Calculated properties

At the HISS level, interstitial O near the interfaces of the ZrO$_2$/SiO$_2$/Si(001) structure (0.6 Å into the Si from interface 1, the upper (001) face of Si against SiO2, bonded to 2 Si at charge 0, Fermi level at the VBM of Si, against O2 molecules) (remark: one site in one model; the defect moves or rebonds away from this site; not converged with the cell's size; not checked against measurements) shows an E$_{form}$(q = 0) of -4.81 eV.